Calculations on the point defect Ga_C in β-silicon carbide (+2 charge state with 3 unpaired e⁻, excluding scattering by free carriers) with HSE06 (partly with r²SCAN force constants) + T-matrix and Boltzmann transport (remark: the same calculation in r2SCAN missed its lab check on dopants that give free carriers; the defect's scattering is probably a little low; leaves out scattering by the defect's spin or reorientation; may not be converged in the phonon mesh; rough, as it's largely extrapolated to long waves; from a small supercell, whose images affect the defect strongly) yield a phonon thermal conductivity at 300 K and a defect density of 1 × 10²¹ cm⁻³ of 75.6 W m-1 K-1.